{"compound": "2H-WS2", "space_group": "P63/mmc", "system": "interstitial N", "method": "r²SCAN+rVV10 with HSE06 band edges", "remark": "a lower state may be missing", "ε(0/-) − E_v [eV]": 0.66, "E_c − ε(0/-) [eV]": 0.92}
{"compound": "alpha-Al2O3", "space_group": "R-3c", "system": "Ca on Al's site", "method": "DD-RSH-CAM", "remark": "a lower state may be missing; a charge may not be stable; the host's gap may be too wide; this method missed its lab check", "ε(0/-) − E_v [eV]": 2.18, "E_c − ε(0/-) [eV]": 7.80}
{"compound": "2H-MoSe₂", "space_group": "P6₃/mmc", "system": "Naᵢ center", "method": "DD-RSH-CAM + a hydrogenic model with r²SCAN's band mass", "remark": "a lower state may be missing; this method missed its lab check", "ε(+/0) − E_v [eV]": 1.33, "E_c − ε(+/0) [eV]": 0.05}
{"compound": "4H-SiC", "system": "Ba_C center, on the 2b site with 4 Si neighbours at a mean 1.88 Å", "method": "G₀W₀@r²SCAN + r²SCAN relaxation energies", "remark": "an unsure finite-size correction; a charge may not be stable; the host's gap may be too narrow; not converged with the cell's size; not checked against measurements", "ε(5+/4+) − E_v [eV]": 0.41, "ε(4+/3+) − E_v [eV]": 0.65}